DFT results

| Crystal | Symmetry | System | Theory | Remark | Result |
|---|---|---|---|---|---|
| BaYFe$_{2}$O$_{5}$ | P4/mmm | - | DFT-r2SCAN | - | DOS within ~0.2 eV of E$_{F}$ 0.230 states/eV per atom; spin polarization near E$_{F}$ -62.40 %; maximum local spin moment 3.857 μ_B |
| Zr$_{2}$AuNiCu$_{2}$In$_{2}$ | P$\bar{4}$m2 | - | DFT (LDA) | - | DOS within ~0.2 eV of E$_{F}$ 0.238 states/eV per atom |
| Ta$_{5}$Ni | P4/mmm | - | DFT (LDA) | - | DOS within ~0.2 eV of E$_{F}$ 1.190 states/eV per atom |
| IrPbTe$_{4}$ | P2/m | - | rVV10 | - | DOS within ~0.2 eV of E$_{F}$ 0.549 states/eV per atom; G$_{VRH}$ 22.98 GPa; Young's modulus (Voigt–Reuss–Hill average) 59.68 GPa; ν$_{VRH}$ 0.298; polycrystalline longitudinal elastic wave velocity v$_{l}$ 3.068 km/s; shear sound speed (polycrystalline) 1.645 km/s |
| Mo$_{4}$WAl | C2/m | (001) biaxial strain, ε$_{∥}$ = +2%, ε$_{⊥}$ = 0 | DFT-HSE06 | - | DOS within ~0.2 eV of E$_{F}$ 0.393 states/eV per atom; strain-induced change in total energy 22.25 meV/atom; mean in-plane stress σ$_{∥}$ (positive = tensile) 11.11 GPa |
| Pd2CuIn | P4/mmm | +2% biaxial strain in the (110) plane | WC | - | DOS within ~0.2 eV of E$_{F}$ 0.225 states/eV per atom; mean carrier speed at the Fermi energy 5.716 10⁵ m/s |
| Fe5Si | P-3m1 | - | DFT-PBEsol | - | DOS within ~0.2 eV of E$_{F}$ 0.790 states/eV per atom; spin polarization near E$_{F}$ -16.32 %; G$_{VRH}$ 99.09 GPa; Young's modulus (Voigt–Reuss–Hill average) 260.0 GPa; elastic stiffness coefficient c$_{11}$ 403.1 GPa; elastic stiffness coefficient c$_{12}$ 154.2 GPa |
| Mo$_{2}$GaC | P$\bar{6}$m2 | - | AM05 | doubtful: the average over energy may be far from the value at the Fermi level itself, and can even change the other way | DOS within ~0.2 eV of E$_{F}$ 0.571 states/eV per atom |
| Sb$_{2}$RuFeO$_{6}$ | Cm | - | DFT-r2SCAN | - | DOS within ~0.2 eV of E$_{F}$ 0.245 states/eV per atom; spin polarization near E$_{F}$ -99.79 %; maximum local spin moment 4.054 μ_B |
| Ir$_{3}$Ru$_{2}$ | I4/mmm | - | DFT-r2SCAN | - | DOS within ~0.2 eV of E$_{F}$ 0.828 states/eV per atom |
| BaHfP2 | R-3m | - | DFT-HSE06 | - | DOS within ~0.2 eV of E$_{F}$ 0.087 states/eV per atom |
| Ca$_{3}$Y | Cmmm | - | DFT-PBEsol | - | DOS within ~0.2 eV of E$_{F}$ 1.763 states/eV per atom; mean carrier speed at the Fermi energy 1.626 10⁵ m/s; E − E(P4/nmm) 59.59 meV/atom |
| V$_{2}$Cr$_{3}$Ru | R$\bar{3}$m | - | DFT-r2SCAN | - | DOS within ~0.2 eV of E$_{F}$ 1.111 states/eV per atom; spin polarization near E$_{F}$ 25.12 %; maximum local spin moment 0.891 μ_B |
| CdAuP | P63/mmc | on the lattice of CaAuP | DFT (LDA) | - | DOS within ~0.2 eV of E$_{F}$ 0.388 states/eV per atom |
| BaPbTa$_{2}$O$_{6}$ | P4/mmm | (001)-plane biaxial strain: +1% | MS2 | - | DOS within ~0.2 eV of E$_{F}$ 0.348 states/eV per atom |
| AgCu | P4/mmm | - | OFR2 | - | DOS within ~0.2 eV of E$_{F}$ 0.287 states/eV per atom; mean carrier speed at the Fermi energy 9.989 10⁵ m/s |
| Ta$_{4}$V$_{5}$ | P$\bar{3}$m1 | in the unit cell of Ta$_{4}$Nb$_{5}$ | DFT-PBEsol | - | DOS within ~0.2 eV of E$_{F}$ 1.967 states/eV per atom; maximum local spin moment 0.283 μ_B |
| TiSe$_{3}$ | Cmcm | - | rev-vdW-DF2 | - | DOS within ~0.2 eV of E$_{F}$ 0.242 states/eV per atom |
| Au4Ga3Bi3 | P3m1 | -0.5% biaxial strain in the (0001) plane | r2SCAN+SOC | - | DOS within ~0.2 eV of E$_{F}$ 0.399 states/eV per atom |
| HfTiNbSn | P4mm | -0.8% biaxial strain in the (001) plane | DFT-r2SCAN | - | DOS within ~0.2 eV of E$_{F}$ 0.648 states/eV per atom; mean carrier speed at the Fermi energy 4.028 10⁵ m/s; strain-induced change in total energy 1.527 meV/atom; mean in-plane stress σ$_{∥}$ (positive = tensile) -1.628 GPa |
| Ca$_{6}$Cd$_{2}$N | Fm$\bar{3}$m | (111)-plane biaxial strain: -1% | DFT-HSE06 | - | DOS within ~0.2 eV of E$_{F}$ 0.577 states/eV per atom; strain-induced change in total energy 1.389 meV/atom; mean in-plane stress σ$_{∥}$ (positive = tensile) -0.763 GPa |
| Ir$_{5}$Ag | P4/mmm | in the unit cell of Ir$_{5}$Cu | DFT-PBEsol | - | DOS within ~0.2 eV of E$_{F}$ 0.854 states/eV per atom; G$_{VRH}$ 205.1 GPa; Young's modulus (Voigt–Reuss–Hill average) 528.4 GPa; elastic stiffness coefficient c$_{11}$ 711.6 GPa; elastic stiffness coefficient c$_{12}$ 229.2 GPa; elastic stiffness coefficient c$_{13}$ 317.8 GPa |
| LaAg2Ga2 | I4/mmm | - | BEEF-vdW | - | DOS within ~0.2 eV of E$_{F}$ 0.593 states/eV per atom |
| IrO$_{2}$ | P4$_{2}$/mnm | - | PBEsol+SOC | - | DOS within ~0.2 eV of E$_{F}$ 0.461 states/eV per atom |